Simulation summary

Task: estimate the PET-OMat-S (machine-learned potential) result for ordered In<sub>0.25</sub>Ga<sub>0.5</sub>Al<sub>0.25</sub>Sb (Pm).
Answer: lowest optical phonon frequency at Γ (imaginary shown as negative) 30.67 cm-1

Q: What does MS2 give for GeTiO<sub>3</sub> (R-3)?
A: The electron effective mass m* is 1.45 mₑ.